Computed values

Cu3Pt4W(100) slab (I4/mmm, no. 139), d_slab = 5.8 Å / DFT (r2SCAN) / density of states within about 0.2 eV of the Fermi level: 0.711 states/eV per atom
CuNiSc (Cmcm, no. 63) / HSEsol / density of states within about 0.2 eV of the Fermi level: 0.479 states/eV per atom
CoTi4Zr(110) slab (P4/mmm, no. 123), d_slab = 6.3 Å / DFT (PBEsol) / density of states within about 0.2 eV of the Fermi level: 1.321 states/eV per atom / spin polarisation near the Fermi level: 7.86 %
Co3Mn3Si2(11-20) slab (R3m, no. 160), d_slab = 7.9 Å / HSE03 / density of states within about 0.2 eV of the Fermi level: 0.246 states/eV per atom / spin polarisation near the Fermi level: 23.22 % / largest spin moment on one atom: 4.161 μB
In5PtY3(10-10) slab (P-62m, no. 189), d_slab = 19.2 Å / DFT (LDA) / density of states within about 0.2 eV of the Fermi level: 0.481 states/eV per atom
AgCa5(100) slab (C2/m, no. 12), d_slab = 12.1 Å / r²SCAN+rVV10 (remark: doubtful) / density of states within about 0.2 eV of the Fermi level: 1.112 states/eV per atom
Se2Ti3 (I4/mmm, no. 139), two-dimensional structure, thickness of 2 layers / DFT (r2SCAN) / density of states within about 0.2 eV of the Fermi level: 0.418 states/eV per atom
CoCuAl2 (Fm-3m), (110) surface, 4.1 Å film / DFT (r2SCAN) / density of states within about 0.2 eV of the Fermi level: 0.763 states/eV per atom
gamma-As2Rh2Sr(101) slab, d_slab = 19.1 Å / DFT (r2SCAN) / density of states within about 0.2 eV of the Fermi level: 0.485 states/eV per atom
CHf4N(110) slab (I4_1md, no. 109), d_slab = 5.3 Å / DFT (PBEsol) / density of states within about 0.2 eV of the Fermi level: 0.854 states/eV per atom
D0a NbPt3(100) slab, d_slab = 6.8 Å / DFT (PBEsol) / density of states within about 0.2 eV of the Fermi level: 0.483 states/eV per atom
CInTiV(10-10) slab (P6_3mc, no. 186), d_slab = 13.2 Å / DFT (PBEsol) / density of states within about 0.2 eV of the Fermi level: 0.733 states/eV per atom / spin polarisation near the Fermi level: 3.34 % / largest spin moment on one atom: 0.806 μB